Fe₃Pd₄ (C2/m)
functional: PBEsol
lowest optical phonon at the zone centre (negative if imaginary): 103.5 cm⁻¹

Co₄HfSc₃ (Pmmm), -0.75% (001) biaxial strain
functional: PBEsol
longest distance from Hf to its first shell of neighbours: 2.653 Å
strain normal to the (001) plane: 0.666 %

Al₂WZr₂ (P4/mbm)
functional: HSE12s
density of states within about 0.2 eV of the Fermi level: 0.473 states/eV per atom

Al₇Ti (Fm3̄m), +2% (001) biaxial strain
functional: r2SCAN
density: 3.036 g/cm³
mean distance to the nearest neighbour: 2.821 Å
shortest distance from Al to its first shell of neighbours: 2.821 Å
longest distance from Al to its first shell of neighbours: 2.877 Å
strain normal to the (001) plane: -2.005 %